{"compound": "rhombohedral K2GeTe3O12", "space_group": "R-3m, No. 166", "method": "HSE06", "computed band gap [eV]": 2.69}
{"compound": "monoclinic silver(I) tellurite", "space_group": "P21/c, No. 14", "method": "r2SCAN", "hole mass (at 6° from a) [m_e]": 2.1, "hole mass (along b) [m_e]": 3.5, "hole mass (at 6° from the normal to the ab plane) [m_e]": 4.4}
{"compound": "rhombohedral Y8GaGe3Te4", "space_group": "R-3m, No. 166", "method": "r²SCAN+rVV10", "electrons per atom (filled shells, Y 4d)": 2.0, "band centre from the Fermi level (filled shells, Y 4d) [eV]": -2.28, "electrons per atom (filled shells, Ga 4s)": 1.3, "band centre from the Fermi level (filled shells, Ga 4s) [eV]": -5.79, "electrons per atom (filled shells, Ga 4p)": 2.5, "band centre from the Fermi level (filled shells, Ga 4p) [eV]": -0.82}
{"compound": "TlNpS2Cl", "space_group": "P21/m", "method": "r²SCAN+rVV10 shifted to the HSE06 gap", "refractive index at 589 nm (at 5° from c)": 2.46, "refractive index at 589 nm (nearly perpendicular to the bc plane)": 2.57, "refractive index at 589 nm (along b)": 2.79}
{"compound": "orthorhombic ScFeB2", "space_group": "Pnma, No. 62", "method": "r2SCAN", "magnetic moment [μB per atom]": 0.27}
{"compound": "tetragonal SrAu3Si", "space_group": "I4mm, No. 107", "method": "r2SCAN", "electrons per atom (filled shells, Au 5d)": 9.7, "band centre from the Fermi level (filled shells, Au 5d) [eV]": -4.82, "electrons per atom (filled shells, Si 3p)": 3.4, "band centre from the Fermi level (filled shells, Si 3p) [eV]": -3.71}
{"compound": "orthorhombic Ta2Nb3B6", "space_group": "Cmmm, No. 65", "method": "r2SCAN", "electrons per atom (filled shells, Ta 5d)": 3.9, "band centre from the Fermi level (filled shells, Ta 5d) [eV]": -3.57, "electrons per atom (filled shells, Nb 4d)": 4.1, "band centre from the Fermi level (filled shells, Nb 4d) [eV]": -3.64, "electrons per atom (filled shells, B 2p)": 2.5, "band centre from the Fermi level (filled shells, B 2p) [eV]": -5.16}
{"compound": "VMnFe2", "space_group": "F-43m", "method": "r2SCAN", "formation energy [eV per atom]": -0.07}
{"compound": "monoclinic Mg2MnSbO6", "space_group": "P21/m, No. 11", "method": "r²SCAN+U", "distance to the next valence band of its spin [eV]": 0.21}
{"compound": "monoclinic LaBi3Cr4O12", "space_group": "Pm, No. 6", "method": "r2SCAN", "Neel temperature [K]": 132, "mean field temperature [K]": 191, "Curie Weiss temperature [K]": -202, "magnon bandwidth [meV]": 35, "fastest magnon speed [km/s]": 13}
{"compound": "orthorhombic Y4Ni3Sn", "space_group": "Pmm2, No. 25", "method": "r2SCAN", "shear modulus [GPa]": 19.4, "Young's modulus [GPa]": 53.6, "Poisson ratio": 0.38, "density [g/cm³]": 6.11, "hydrostatic bulk modulus [GPa]": 71.6, "universal anisotropy index": 2.7}
{"compound": "L12 ZrPt3", "space_group": "Pm-3m", "method": "r2SCAN", "wavelength (dip in reflectance) [nm]": 550, "reflectance (dip in reflectance) [%]": 55}
{"compound": "rhombohedral NaBa3FeO6", "space_group": "R-3c, No. 167", "method": "r²SCAN+U", "mean spins with what they induce (Fe) [μB]": 3}
{"compound": "triclinic C8H16Cl2CuHg2N8", "space_group": "P-1, No. 2", "method": "r²SCAN+rVV10", "other spins edge below the valence band top [eV]": 1.05, "other spins edge above the conduction band bottom [eV]": 1.11}
{"compound": "ZrRh", "space_group": "Pnma", "method": "r2SCAN", "mean Bader basin volume (Zr) [Å³]": 13.9, "mean Bader basin volume (Rh) [Å³]": 22.3}
{"compound": "BaSrPbMn2Al9O20", "space_group": "P1", "method": "r²SCAN+U", "mean Bader charge (Ba) [e]": 1.66, "mean Bader charge (Sr) [e]": 1.68, "mean Bader charge (Pb) [e]": 1.43, "mean Bader charge (Mn) [e]": 1.95, "mean Bader charge (Al) [e]": 2.57, "mean Bader charge (O) [e]": -1.59}